Simulation summary

We ran WC on TiPdNi$_2$Si$_8$ in Cmmm and found that its computed VBM–CBM gap is 0.0 eV. We ran DFT-PBEsol on TiCu in Amm2 (-2% uniaxial strain along [100]) and found that its computed VBM–CBM gap is 0.0 eV.